GW (G₀W₀@PBEsol) predicts that zinc-blende GaAs (-1.5% uniaxial strain along [001]) has a theoretical smallest direct gap of 1.155 eV. Experimentally, unstrained GaAs (F-43m) has a band gap of 1.42 eV (300 K).
DFT (PBEsol) gives InGaN2 (space group R3m) (+1.5% uniaxial strain along [0001]) a unit-cell parameter a of 3.335 Å, a c-axis lattice parameter of 16.77 Å, a crystal density of 6.553 g/cm³, an average nearest-neighbor distance of 2.000 Å, a shortest Ga nearest-neighbour distance of 1.934 Å and a maximum distance from Ga to its first-shell neighbors of 2.023 Å.